We ran mBEEF on Sr3Sn2GeF18 (space group Immm) (remark: doubtful: it includes the strain energy of another functional's geometry) and found that its enthalpy of mixing ΔH_mix from the Fm-3m end members SrSnF6 and SrGeF6 is 3.461 meV/atom.